Crystal & Theory & Remark & Valence band lineup (GaSb measured from CdSe) [eV] & Conduction band lineup (GaSb measured from CdSe) [eV] \\
\hline
cubic GaSb (110)/cubic CdSe (110), fit 2 & HSE06 & this method missed its lab check & 1.53 & 0.79 \\